Computed values

We ran r2SCAN on C2/m β-Ga2O3 with 1.67% V substitution on the Ga sublattice (6.3×10²⁰ dopants/cm³) (periodic array of neutral dopants, site beside 6 O, at the undoped r2SCAN lattice, no spin-orbit coupling) (remark: not checked against measurements) and found that its mean energy of the second-lowest majority-spin V d level in the conduction band (above the valence band edge) is 5.65 eV, its bottom of the second-lowest majority-spin V d level in the conduction band (above the valence band edge) is 5.35 eV, its top of the second-lowest majority-spin V d level in the conduction band (above the valence band edge) is 5.97 eV, its filling of the second-lowest majority-spin V d level in the conduction band is 0.0 % and its share on V of the second-lowest majority-spin V d level in the conduction band is 44 %.